Computed values

Calculations on Ca3GeS4 (Pmm2) with r²SCAN yield a unit cell dimension a of 3.964 angstrom, a cell parameter along the b axis of 11.34 angstrom and a length of lattice vector c of 4.047 angstrom. Calculations on a vanadium-on-Ti substitution in Ba2TiFeO6 (Fm-3m) (site fraction 1/4) with r²SCAN yield a unit cell dimension a of 7.941 angstrom, an average distance from the dopant site to its 6 nearest neighbors of 1.899 angstrom and a change in average atomic volume of -0.047 %. Calculations on a Si-on-C substitution (next to 6 Nb) in TaNb2MoC2 (P3m1) (site fraction 1/8) with r²SCAN yield a unit cell dimension a of 3.153 angstrom, a length of lattice vector c of 9.807 angstrom, an average distance from the dopant site to its 6 nearest neighbors of 2.347 angstrom and a change in average atomic volume of 3.403 %. With r²SCAN, we obtain for a Ti-on-Cr substitution in HfWCr4 (F-43m) (site fraction 1/16) a unit cell dimension a of 6.936 angstrom, an average distance from the dopant site to its 6 nearest neighbors of 2.516 angstrom and a change in average atomic volume of 1.389 %. With r²SCAN, we obtain for Ge substituting for C (site 5 of 8) in TaSiC2 (Cm) (1 in 24) a unit cell dimension a of 5.572 angstrom, a cell parameter along the b axis of 3.217 angstrom, a length of lattice vector c of 22.43 angstrom, an average distance from the dopant site to its 4 nearest neighbors of 2.449 angstrom and a change in average atomic volume of 2.189 %. Calculations on an As-on-Ni substitution (site 2 of 2) in alpha-NiMoO4 (site fraction 1/4) with r²SCAN yield a unit cell dimension a of 9.734 angstrom, a cell parameter along the b axis of 8.671 angstrom, a length of lattice vector c of 7.750 angstrom, an average distance from the dopant site to its 6 nearest neighbors of 2.193 angstrom and a change in average atomic volume of 3.143 %. Calculations on Ti5VC3N3 (Pm) with r²SCAN yield a unit cell dimension a of 4.247 angstrom, a cell parameter along the b axis of 4.244 angstrom and a length of lattice vector c of 6.745 angstrom. Calculations on a Cd-on-Ti substitution in geikielite (MgTiO3) (with 7.14% cadmium) with HSE06 yield a unit cell dimension a of 5.063 angstrom, a length of lattice vector c of 13.93 angstrom, an average distance from the dopant site to its 6 nearest neighbors of 2.165 angstrom and a change in average atomic volume of 1.239 %. Calculations on a Ti-on-Nb substitution in Ba2LaNbO6 (R-3) (site fraction 1/4) with r²SCAN yield a unit cell dimension a of 6.129 angstrom, a length of lattice vector c of 14.78 angstrom, an average distance from the dopant site to its 6 nearest neighbors of 1.982 angstrom and a change in average atomic volume of -0.905 %. With PBEsol, we obtain for a Eu-on-Ba substitution in ordered Ba0.5Sr0.5Zn (R3m) (site fraction 1/7) a unit cell dimension a of 4.506 angstrom, a length of lattice vector c of 23.52 angstrom, an average distance from the dopant site to its 6 nearest neighbors of 3.165 angstrom and a change in average atomic volume of -1.514 %. With r²SCAN, we obtain for a Sn-on-Co substitution in χ-WCo3 (site fraction 1/18) a unit cell dimension a of 5.118 angstrom, a length of lattice vector c of 4.176 angstrom, an average distance from the dopant site to its 12 nearest neighbors of 2.638 angstrom and a change in average atomic volume of 3.749 %. Calculations on In substituting for Cd (site 3 of 4) in MgCd4Zn3S8 (Pm) (1 in 8) with r²SCAN yield a unit cell dimension a of 5.628 angstrom, a cell parameter along the b axis of 3.980 angstrom, a length of lattice vector c of 16.36 angstrom, an average distance from the dopant site to its 4 nearest neighbors of 2.597 angstrom and a change in average atomic volume of 0.846 %. Calculations on Ga9Al16Pb2P18As9 (Imm2) (middle pair) with PBEsol yield a unit cell dimension a of 11.83 angstrom, a cell parameter along the b axis of 11.83 angstrom, a length of lattice vector c of 16.78 angstrom and a shortest Pb···Pb pair distance d_min of 5.500 angstrom. With r2SCAN+rVV10, we obtain for a P-on-Se substitution (site 1 of 2) in ordered MoSe0.5Te1.5 (P1) (site fraction 1/4) a unit cell dimension a of 3.490 angstrom, a cell parameter along the b axis of 6.034 angstrom, a length of lattice vector c of 14.22 angstrom, an average distance from the dopant site to its 3 nearest neighbors of 2.390 angstrom and a change in average atomic volume of -1.027 %. With r²SCAN, we obtain for B6P5As (Cm) a unit cell dimension a of 16.81 angstrom, a cell parameter along the b axis of 3.235 angstrom and a length of lattice vector c of 5.602 angstrom. Calculations on La2NiGaSi2 (Imm2) with PBEsol yield a unit cell dimension a of 4.149 angstrom, a cell parameter along the b axis of 4.191 angstrom, a length of lattice vector c of 14.36 angstrom, a calculated density of 6.150 g/cm^3, a mean nearest-neighbour distance of 2.593 angstrom and a shortest nearest-neighbor distance of 2.297 angstrom. Calculations on Si substituting for In in InAl5As3Sb3 (P3m1) (1 in 4) with r²SCAN yield a unit cell dimension a of 4.244 angstrom, a length of lattice vector c of 20.66 angstrom, an average distance from the dopant site to its 4 nearest neighbors of 2.428 angstrom and a change in average atomic volume of -0.813 %. Calculations on a Cu-on-Mg substitution in MgLa3Bi5 (P6_3/mcm) (site fraction 1/4) with PBEsol yield a unit cell dimension a of 9.682 angstrom, a length of lattice vector c of 6.486 angstrom, an average distance from the dopant site to its 8 nearest neighbors of 3.002 angstrom and a change in average atomic volume of -0.803 %. Calculations on As substituting for Sn in Ca4ZnSn2 (R-3m) (1 in 8) with r²SCAN yield a unit cell dimension a of 5.287 angstrom, a length of lattice vector c of 25.90 angstrom, an average distance from the dopant site to its 8 nearest neighbors of 3.158 angstrom and a change in average atomic volume of -2.456 %. Calculations on a S-on-Se substitution (site 1 of 2) in Cu3Ga3Se2Te4 (Cc) (site fraction 1/4) with r²SCAN yield a unit cell dimension a of 20.27 angstrom, a cell parameter along the b axis of 8.310 angstrom, a length of lattice vector c of 7.158 angstrom, an average distance from the dopant site to its 4 nearest neighbors of 2.338 angstrom and a change in average atomic volume of -1.208 %. With r²SCAN, we obtain for ScHfPt (Pnma) a unit cell dimension a of 6.645 angstrom, a cell parameter along the b axis of 4.606 angstrom and a length of lattice vector c of 8.020 angstrom. Calculations on CrNi5 (P-62m) with PBEsol yield a unit cell dimension a of 4.253 angstrom, a length of lattice vector c of 3.989 angstrom, a calculated density of 9.180 g/cm^3, a mean nearest-neighbour distance of 2.447 angstrom and a shortest nearest-neighbor distance of 2.447 angstrom. With r2SCAN+rVV10, we obtain for InSbS4 (P2/m) a unit cell dimension a of 5.900 angstrom, a cell parameter along the b axis of 3.666 angstrom, a length of lattice vector c of 6.382 angstrom, a calculated density of 4.389 g/cm^3, a mean nearest-neighbour distance of 2.539 angstrom and a conventional-cell β of 90.21 °. With r²SCAN, we obtain for a Sn-on-Ga substitution (site 2 of 2) in ordered Ga0.375Al0.625As (Pmm2) (site fraction 1/6) a unit cell dimension a of 4.051 angstrom, a cell parameter along the b axis of 8.091 angstrom, a length of lattice vector c of 11.38 angstrom, an average distance from the dopant site to its 4 nearest neighbors of 2.647 angstrom and a change in average atomic volume of 2.092 %.